SnPb₄S₃Se₂ in Imm2, #44, (100) in-plane biaxial strain of -3% / DFT-r2SCAN / cell volume per atom 26 Å³/atom